Simulation summary

Task: estimate the r2SCAN meta-GGA result for LaPr4Ga (space group #123).
Answer: shear elastic modulus 21 GPa and modulus of elasticity 53 GPa